First-principles data

With r2SCAN, we obtain for a sheet of GeSb2Se4 (R3m) (1 layer) (remark: doubtful) an E_vac − E_CBM of 5.55 eV.
With HSE06, we obtain for the Al2PSb (11-20) surface (R3m, #160) (8.2 Å thick layer) an E_vac − E_CBM of 4.05 eV.
Calculations on the BaNCSCl (010) surface (P2_1/m, #11) (4.6 Å thick layer) with PBEsol+D3 yield an E_vac − E_CBM of 2.28 eV.
Calculations on a 2D form of BiScSe2Te (R3m, #160) (1 layer thick) with PBE+D3(BJ) (remark: doubtful) yield an E_vac − E_CBM of 4.90 eV.